| Crystal | Functional | Remark | Result |
|---|---|---|---|
| Mo(NH)(OH)* + H* → Mo(NH)* + H2O* on the Mo/N-terminated β-Mo2N(001) surface | harmonic transition-state theory on RPBE//rev-vdW-DF2 | probably too high; only an estimate, as no saddle converged | lg(kf/s⁻¹) at 200 °C, site-normalised, unit coverages -11.9; lg(kf/s⁻¹) at 300 °C, site-normalised, unit coverages -7.0; lg(kf/s⁻¹) at 400 °C, site-normalised, unit coverages -3.6 |
| SiHOC(CH3)(CHC(CH3)(O))* → SiOC(CH3)(CHC(CH3)(O))* + H* on Ru(10-15) | harmonic transition-state theory on RPBE//rev-vdW-DF2 | a bond is so stretched that an adsorbate may be little more than its pieces | log10 of the forward rate constant in s⁻¹ at 200 °C 10.3; log10 of the forward rate constant in s⁻¹ at 300 °C 10.8; log10 of the forward rate constant in s⁻¹ at 400 °C 11.1 |